Calculated properties

formula	space group	theory	incompressibility [GPa]
Pd2AuAl3	P4/mmm	PBEsol	161
calcium silver gallium germanide (CaAgGa2Ge)	I4mm, No. 107	MACE-MPA-0 (machine-learned potential)	53
rhodium scandium aluminum sulfide (RhScAl2S6)	R-3, No. 148	PBEsol	81
intermetallic Pt2CuAl4	P4/mmm, No. 123	PBEsol	156
intermetallic Hf2MoPd	P4/mmm, No. 123	PBEsol	170
intermetallic Sr2CaAl	P4mm, No. 99	MACE-MPA-0 (machine-learned potential)	21
Ga2AlPAs2	I-4m2	PET-MAD-S 1.6 (machine-learned potential)	69
V2MoMn	F-43m	MACE-MPA-0 (machine-learned potential)	227
intermetallic LaY4Cd	P4/mmm, No. 123	SevenNet-0 (machine-learned potential)	39
Rb4SSe	P4/mmm	PET-MAD-S 1.6+D3(BJ) (machine-learned potential)	17
calcium tungsten sulfide (CaWS4)	I41/a, No. 88	PET-MAD-S 1.6 (machine-learned potential)	44
AlGa2PSb2	I-4m2	LDA	64
rubidium copper iodide (Rb3CuI2)	Immm, No. 71	PBEsol	10
YBi3O2S4	Cm	PBEsol	76
yttrium scandium gold oxide (YScAu2O6)	P2/m, No. 10	SevenNet-0 (machine-learned potential)	115
potassium lithium selenide (KLiSe)	P4/nmm, No. 129	PBEsol	26
BaCa3Se4	P4/mmm	SG4	47
intermetallic Ca2Co3Au	R-3m, No. 166	HSE06	66
rubidium sodium zinc phosphide (RbNaZn2P2)	P-3m1, No. 164	SevenNet-0 (machine-learned potential)	37
intermetallic SrCaAu2Zn	Imm2, No. 44	PBEsol	58
Sn3Si6C	Imm2	HSE06	84
Ag2LiInBr2Cl4	P1, No. 1	PBEsol	24
Li2InAlS2Se2	P1, No. 1	PBEsol	39
magnesium thallium gallium nitride (Mg6TlGaN)	F-43m, No. 216	PBEsol	54